Calculated properties

SOGGA gives LuPt2Al3 (space group P6/mmm) a density of states within about 0.2 eV of the Fermi energy of 0.392 states/eV per atom, a direction-averaged Drude plasma frequency of 5.110 eV, a basal-plane Drude plasma energy ħω_p of 4.737 eV, a c-axis Drude plasma frequency of 5.783 eV, a direction-averaged ρλ of 13.55 10⁻¹⁶ Ω m² and a basal-plane ρλ of 13.48 10⁻¹⁶ Ω m².

r2SCAN gives orthorhombic TaW₃CN₃ (space group Pmm2) a density of states within about 0.2 eV of the Fermi energy of 0.367 states/eV per atom.

PBEsol+SOC gives Bi3FeO (space group Pm-3m) (remark: not the ground state) a density of states within about 0.2 eV of the Fermi energy of 1.437 states/eV per atom, a highest spin magnetic moment among all atomic sites of 3.085 μ_B and a magnitude of the largest atomic orbital magnetic moment of 0.247 μ_B.

r2SCAN predicts that RbNaIn2Si2 (space group P4mm) has a density of states within about 0.2 eV of the Fermi energy of 0.162 states/eV per atom.

mBEEF predicts that hexagonal Au-Cu compound AuCu (space group P6̄m2) has a density of states within about 0.2 eV of the Fermi energy of 0.283 states/eV per atom and an average Fermi velocity of 11.66 10⁵ m/s.

SOGGA gives tetragonal Zr-Pd-Zn compound Zr₄PdZn (space group P4/mmm) a density of states within about 0.2 eV of the Fermi energy of 0.673 states/eV per atom.

r2SCAN+rVV10 gives MgTaNi2 (space group Fm-3m) (on the lattice of MgTaRu2) a density of states within about 0.2 eV of the Fermi energy of 0.875 states/eV per atom, an average Fermi velocity of 3.324 10⁵ m/s and a highest spin magnetic moment among all atomic sites of 0.000 μ_B.

HSE06 gives AuSn (space group Pnma) a density of states within about 0.2 eV of the Fermi energy of 0.400 states/eV per atom.

rev-vdW-DF2 gives orthorhombic Ta-Ru-Al compound TaRu₃Al₂ (space group Cmmm) a density of states within about 0.2 eV of the Fermi energy of 0.346 states/eV per atom.

WC predicts that orthorhombic lead mercury sulfide PbHgS₂ (space group Amm2) has a density of states within about 0.2 eV of the Fermi energy of 0.421 states/eV per atom and an average Fermi velocity of 3.603 10⁵ m/s.

HSE06 predicts that hexagonal titanium bismuth sulfide TiBiS₂ (space group P6̄m2) ([112̄0]–[0001] shear strain: +5.4%) has a density of states within about 0.2 eV of the Fermi energy of 0.150 states/eV per atom, a spin polarisation in the vicinity of the Fermi level of 10.72 %, a highest spin magnetic moment among all atomic sites of 0.699 μ_B, an elastic strain energy of 1.712 meV/atom and a τ of 0.487 GPa.

PBEsol predicts that tetragonal Ru-Pt-Ag compound Ru₂Pt₃Ag (space group P4/mmm) (at the lattice parameters of Ru₂Ni₃Ag) has a density of states within about 0.2 eV of the Fermi energy of 1.014 states/eV per atom.

PBEsol gives rhombohedral Ag-Zn-Ga compound AgZn₂Ga (space group R3m) ([11̄00]–[112̄0] shear strain: +1.12%) a density of states within about 0.2 eV of the Fermi energy of 0.275 states/eV per atom, an average Fermi velocity of 9.953 10⁵ m/s, an elastic strain energy of 0.118 meV/atom and a τ of 0.171 GPa.

LDA gives tetragonal iron aluminum silicide Fe₃Al₂Si (space group P4/mmm) (remark: doubtful: the result may owe much to the strain of another method's geometry) a density of states within about 0.2 eV of the Fermi energy of 0.960 states/eV per atom, a spin polarisation in the vicinity of the Fermi level of -29.79 % and a highest spin magnetic moment among all atomic sites of 1.425 μ_B.

r2SCAN+rVV10 predicts that HgSnSe (space group Cmme) (-2% biaxial strain in the (001) plane) has a density of states within about 0.2 eV of the Fermi energy of 0.140 states/eV per atom, an elastic strain energy of 8.708 meV/atom and an average of the two in-plane principal stresses (tension taken as positive) of -2.693 GPa.

r2SCAN gives tetragonal ytterbium ruthenium silicide YbRu₂Si₂ (space group I4/mmm) (remark: doubtful: the average over energy may be far from the value at the Fermi level itself, and can even change the other way) a density of states within about 0.2 eV of the Fermi energy of 2.221 states/eV per atom.

vdW-DF2 gives tetragonal zinc cadmium oxide ZnCdO₂ (space group P4/mmm) (ε_[001] = +2.4%, uniaxial) a density of states within about 0.2 eV of the Fermi energy of 0.115 states/eV per atom, an elastic strain energy of 1.725 meV/atom and a stress along the uniaxial loading direction (positive for tension) of 1.971 GPa.

HSE06 predicts that tetragonal Sc-Y-In-Ga compound ScYInGa (space group P4mm) has a density of states within about 0.2 eV of the Fermi energy of 0.445 states/eV per atom and an average Fermi velocity of 4.721 10⁵ m/s.

PBEsol predicts that cubic lithium rubidium potassium arsenide LiRbKAs (space group F4̄3m) has a density of states within about 0.2 eV of the Fermi energy of 0.804 states/eV per atom and an average Fermi velocity of 0.793 10⁵ m/s.

LDA predicts that cubic magnesium nickel sulfide MgNi₃S₄ (space group P4̄3m) ([001]–[110] shear strain: +3%) has a density of states within about 0.2 eV of the Fermi energy of 0.820 states/eV per atom, an elastic strain energy of 1.123 meV/atom and a τ of 0.742 GPa.

LDA gives cubic titanium zinc nitride Ti₃ZnN (space group Pm3̄m) a density of states within about 0.2 eV of the Fermi energy of 0.676 states/eV per atom.

optB88-vdW gives tetragonal Mg-Au-Cu compound Mg₂AuCu (space group P4/mmm) (at the lattice parameters of Mg₂AuAg) a density of states within about 0.2 eV of the Fermi energy of 0.308 states/eV per atom and an average Fermi velocity of 11.15 10⁵ m/s.

PBEsol+SOC predicts that CaPd5Si (space group P4/mmm) has a density of states within about 0.2 eV of the Fermi energy of 0.338 states/eV per atom.

PBEsol gives monoclinic Ga₃AlN₃As (space group Pm) a density of states within about 0.2 eV of the Fermi energy of 0.061 states/eV per atom.

PBEsol gives infinite-layer LaNiO₂ (-1% biaxial strain parallel to (100)) a density of states within about 0.2 eV of the Fermi energy of 0.317 states/eV per atom, an average Fermi velocity of 4.859 10⁵ m/s, a highest spin magnetic moment among all atomic sites of 0.000 μ_B, an elastic strain energy of 2.380 meV/atom and an average of the two in-plane principal stresses (tension taken as positive) of -3.080 GPa.

HSE06 predicts that PdCuGa2 (space group P4/mmm) (on the lattice of PdCuAl2) has a density of states within about 0.2 eV of the Fermi energy of 0.165 states/eV per atom.

PBEsol predicts that hexagonal Ga-Zn compound GaZn₅ (space group P6̄m2) has a density of states within about 0.2 eV of the Fermi energy of 0.240 states/eV per atom, a direction-averaged Drude plasma frequency of 8.619 eV, a basal-plane Drude plasma energy ħω_p of 8.314 eV, a c-axis Drude plasma frequency of 9.199 eV, a direction-averaged ρλ of 8.882 10⁻¹⁶ Ω m² and a basal-plane ρλ of 9.099 10⁻¹⁶ Ω m².

MS1 gives MnIn (space group P6/mmm) (-2% uniaxial strain along [11-20]) a density of states within about 0.2 eV of the Fermi energy of 0.566 states/eV per atom, a spin polarisation in the vicinity of the Fermi level of -52.14 % and a highest spin magnetic moment among all atomic sites of 3.732 μ_B.

HSE06 gives VCu (space group P21/m) a density of states within about 0.2 eV of the Fermi energy of 0.560 states/eV per atom.

WC predicts that tetragonal strontium nickel silicide SrNiSi (space group P4/nmm) has a density of states within about 0.2 eV of the Fermi energy of 0.615 states/eV per atom.

r2SCAN gives rhombohedral In₄AlN₂Sb₃ (space group R3m) (at the lattice parameters of In₄AlN₂As₃) (remark: doubtful) a density of states within about 0.2 eV of the Fermi energy of 0.157 states/eV per atom.

HSE06 predicts that In4S3 (space group R-3m) (remark: doubtful) has a density of states within about 0.2 eV of the Fermi energy of 0.260 states/eV per atom.